DFT results

[HISS] Y6Rh5Pd (space group Cmmm), (010) surface, 7.2 Å film: calculated band gap Eg = 0.00 eV
[AM05+SOC] tetragonal TiAuAl₂ (space group P4/mmm, No. 123) (remark: doubtful: it includes the strain energy of another functional's geometry): formation energy from the elements = -0.55 eV/atom
[MS-B86bl] Y3PtZn2 (space group P-3m1), (10-10) surface, 8.5 Å film: near-Fermi-level density of states (DOS, window half-width ≈ 0.2 eV) = 0.772 states/eV per atom
[r2SCAN+rVV10] AgFeZr2F11 (space group C2/m): largest local spin magnetic moment μ_spin = 3.570 μ_B